DFT results

compound; symmetry; case; functional; result
Ca3AgHf3F20; P63/m, #176; gap: HSE06, wavelength: 589, thickness: 500; r²SCAN with independent particles and HSE06's gap; "spread in the absorption edge across light polarizations 0.31 eV; α(589 nm) 0.00 per μm; photovoltaic efficiency limit for an absorber thickness of 500 nm 6.2 %; high-frequency dielectric constant ε∞ in the independent-particle approximation 2.53"
Ba2CuO3; Immm, #71; -; rev-vdW-DF2; formation energy -2.16 eV per atom